Computed values

Formula, Symmetry, Case, Functional, Remark, Result, measured
orthorhombic Al2LuLaO6, Imm2, -, PBEsol, doubtful, harmonic average of the effective mass of holes over crystal directions 0.979 m₀, -
brookite (TiO2), -, +3% strain applied along the [010] axis, vdW-DF-C09, -, harmonic average of the effective mass of holes over crystal directions 1.439 m₀, "unstrained TiO2 (anatase, I41/amd): hole mass = 0.8 m_e"
15R-SiC, -, +1% (0001) biaxial strain, mBJ, -, harmonic average of the effective mass of holes over crystal directions 0.612 m₀, "unstrained SiC (alpha, wurtzite, P63mc): hole mass = 1 m_e (300 K)"
trigonal ordered In0.5Ga0.5BN2, P3m1, -, PBE, -, harmonic average of the effective mass of holes over crystal directions 0.538 m₀, -
orthorhombic ordered Sn0.5Ge0.25Si0.25O2, Cmm2, -, PBEsol+D3(BJ), -, harmonic average of the effective mass of holes over crystal directions 1.486 m₀, -
tetragonal GaScYN3, I4mm, -, revPBE, doubtful, harmonic average of the effective mass of holes over crystal directions 0.323 m₀, -
tetragonal ordered Hf0.5Ti0.5O2, I-4m2, +1% (110) biaxial strain, SCAN, doubtful, harmonic average of the effective mass of holes over crystal directions 2.622 m₀, -
In3BiSe3Te3, -, two-dimensional (2D) nanosheet, rSCAN, doubtful, harmonic average of the effective mass of holes over crystal directions 0.390 m₀, -
tetragonal SeI2, P42/mnm, -, rev-vdW-DF2, -, harmonic average of the effective mass of holes over crystal directions 0.862 m₀; second-order elastic constant C11 13.57 GPa; second-order elastic constant C12 12.43 GPa; second-order elastic constant C13 3.77 GPa; second-order elastic constant C33 47.77 GPa, -
periclase (MgO), -, -, GLLB-SC, -, harmonic average of the effective mass of holes over crystal directions 1.065 m₀, -
monoclinic ordered BiSc0.5In1.5N3, C2, -, r2SCAN, -, harmonic average of the effective mass of holes over crystal directions 0.313 m₀, -
Sc2GaAlO6, R3, -, PBE, -, harmonic average of the effective mass of holes over crystal directions 1.610 m₀, -
anatase-type SnO2, I41/amd, -, revPBE+D3(BJ), doubtful, harmonic average of the effective mass of holes over crystal directions 3.192 m₀, -
tetragonal HfGeO4, P-4m2, -, BLYP, doubtful, harmonic average of the effective mass of holes over crystal directions 1.558 m₀, -
orthorhombic ordered Ge0.5Si0.5O2, Cmmm, 3 GPa, PBEsol, -, harmonic average of the effective mass of holes over crystal directions 1.253 m₀, -
rhombohedral SnBi2SrO6, R32, -, PBE, -, harmonic average of the effective mass of holes over crystal directions 0.334 m₀, -
rhombohedral ordered Ga0.5Al0.5As0.5Sb0.5, R3m, -, r2SCAN, -, harmonic average of the effective mass of holes over crystal directions 0.150 m₀, -
trigonal InBN2, P3m1, -, MS2, -, harmonic average of the effective mass of holes over crystal directions 0.371 m₀, -
tetragonal ordered Sr0.5Ba0.5TiO3, P4/mmm, -, PBE, doubtful, harmonic average of the effective mass of holes over crystal directions 1.176 m₀, -
MgGeSn4O6, P4mm, at 3 GPa, rev-vdW-DF2, -, harmonic average of the effective mass of holes over crystal directions 1.328 m₀, -
trigonal PtSnS4, P3m1, -, LDA, -, harmonic average of the effective mass of holes over crystal directions 1.061 m₀, -
beta-quartz GeO2, -, -, r2SCAN, doubtful, harmonic average of the effective mass of holes over crystal directions 3.498 m₀, -
ZnSnO3, R32, "-3.6% biaxial strain in the (0001) plane, other dimensions held", LDA, -, harmonic average of the effective mass of holes over crystal directions 1.510 m₀, -
rhombohedral FeBi2ScO6, R3, -, PBEsol+U, not the ground state, harmonic average of the effective mass of holes over crystal directions 1.607 m₀; max. atomic spin moment m_s 4.242 Bohr magnetons, -
monoclinic AlY3Sc3N7, Cm, -, r2SCAN, -, harmonic average of the effective mass of holes over crystal directions 0.447 m₀, -
PbSc4Te7, P-3m1, -, PBE, -, harmonic average of the effective mass of holes over crystal directions 0.452 m₀, -
tetragonal Zr2LaKO6, I-42m, -, LDA, -, harmonic average of the effective mass of holes over crystal directions 1.247 m₀, -
tetragonal LaGe2TaO8, I-4m2, -, rSCAN, doubtful, harmonic average of the effective mass of holes over crystal directions 0.874 m₀, -
orthorhombic ordered Mo0.25W0.75S2, Imm2, "(001) in-plane biaxial strain of +1.6%, no out-of-plane cell relaxation", optB88-vdW, -, harmonic average of the effective mass of holes over crystal directions 0.675 m₀, -
SrCaSn2O6, P4/mmm, -, PBE, doubtful, harmonic average of the effective mass of holes over crystal directions 1.034 m₀, -
orthorhombic ordered AlP0.25As0.75, Amm2, -, PBEsol, -, "harmonic average of the effective mass of holes over crystal directions 0.256 m₀; Hill shear modulus 41.07 GPa; Hill-averaged Young's modulus 104.3 GPa; Poisson's ratio (Hill) 0.270; theoretical Vickers hardness (H_v, empirical model) 6.201 GPa", -
orthorhombic Ta2O5, Cmmm, "(001) in-plane biaxial strain of +1.6%, no out-of-plane cell relaxation", LDA, -, harmonic average of the effective mass of holes over crystal directions 2.171 m₀; E_strain 12.44 meV atom⁻¹; average in-plane stress (σ_xx + σ_yy)/2 (tensile > 0) 9.198 GPa, -